Simulation summary

Crystal; Space group; Theory; Remark; Result
Ag3LiBr4; #12; DFT-PBE; -; mean atomic volume 24 Å³ per atom
C2GeSi; C2/m; WC; -; computed band-gap energy 0.0 eV
MgGaAlO4; #160; DFT-PBEsol; -; hole effective mass (harmonic mean over directions) 1.042 mₑ
HfSe2; I-42d; RPBE; doubtful; average electron effective mass 1.17 mₑ